First-principles data

| crystal | symmetry | system | functional | electron affinity (EA) [eV] |
|---|---|---|---|---|
| Na2Mn3Cl8 | R-3m | (10-11) surface, ending in Cl over Cl and 2 Mn, from the bulk band edges | r²SCAN+U | 2.9 |
| tellurite (tellurium(IV) oxide) | - | (021) slab, outermost layer O, subsurface Te, from the bulk band edges | HSE06 | 2.5 |
| Ca2P2S6 | P21/c, no. 14 | (011) slab, outermost layer CaS, subsurface 4 S, from the bulk band edges | HSE06 | 2.3 |
| FeSi-type ruthenium monosilicide | - | (111) slab, outermost layer half a plane of Ru, subsurface Si, from the bulk band edges | HSE06 | 4.3 |
| CsSH (cesium hydrogen sulfide) | I4/m, no. 87 | (101) slab, outermost layer Cs, subsurface CsS2H, from the bulk band edges | HSE06 | 0.7 |
| oxide argyrodite Li6O(PO4)Br | - | (211) slab, outermost layer Li2O2, subsurface O2P (out of O2PBr) and Li, from the bulk band edges | r2SCAN | 0.3 |
| SnP2O7 (stannic pyrophosphate) | P-1, no. 2 | (001) slab, outermost layer O, subsurface PO, from the bulk band edges | r2SCAN | 3.6 |
| ordered Cd0.5Zn0.5Te0.25Se0.75 | C2, no. 5 | (30-1) slab, outermost layer Cd2Zn2TeSe3, subsurface Cd2Zn2TeSe3, from the bulk band edges | r²SCAN+rVV10 | 4.5 |